Calculated properties

With SCAN, we obtain for Cu3Au-type CdPt3 (fixed Pt3Ag cell) a calculated bandgap of 0.00 eV. With DFT-LDA, we obtain for Bi3SbSe2Te4 (R3m, No. 160) (uniaxial ε_[1-100] = +1.5%, ε_⊥ = 0) a calculated bandgap of 0.39 eV. Calculations on Cd2SrK2S4 (C2/m, No. 12) with DSH yield a calculated bandgap of 3.60 eV. With HSE, we obtain for CuPd2Fe (P4/mmm, No. 123) (+0.75% [001] uniaxial strain) a calculated bandgap of 0.00 eV. Calculations on Na2Te (P4/nmm, No. 129) with HSE yield a calculated bandgap of 2.36 eV. When unstrained WS2 (2H, P63/mmc) is measured, the band gap is 1.4 eV (bulk, indirect). With r²SCAN+D3(BJ), we obtain for 2H-WS2 (P63/mmc, No. 194) (ε_biax = -0.75% in the (0001) plane) a calculated bandgap of 1.15 eV. Calculations on ScAgTe2 (R3m) with HSE yield a calculated bandgap of 1.02 eV. Experimentally, Si3N4 (Fd-3m) has a band gap of 5.05 eV (γ, spinel). With HSE, we obtain for γ-Si3N4 (Fd-3m) a calculated bandgap of 4.77 eV. Calculations on Al3As2P (P3m1, No. 156) with HSE yield a calculated bandgap of 2.06 eV. With r²SCAN+D3(BJ), we obtain for Sn2SrN2 (R-3m, No. 166) a calculated bandgap of 1.18 eV. With DFT-LDA, we obtain for Zn3SeTe2 (Imm2) a calculated bandgap of 0.83 eV. Calculations on Sr2H3Br (P-3m1, No. 164) (fixed Ba2H3Br cell) with DD-RSH-CAM yield a calculated bandgap of 3.83 eV.